Simulation summary

1. a-SiO2 terminated by OH at an areal density of 4.1 nm⁻², band of the umbrella of CH3 bonded to C (one mode per cell) at the reacting site before the step O-H* + O-Si(nPr)Cl2* → (O)2Si(nPr)Cl* + HCl (earlier: Si(nPr)Cl3 binds at O-H and loses Cl as HCl), cell covering 1.5 square nanometres: rev-vdW-DF2 (remark: such values missed their lab check in r2SCAN+rVV10; one small patch, and a learned potential made the glass) harmonic wavenumber 1361 cm-1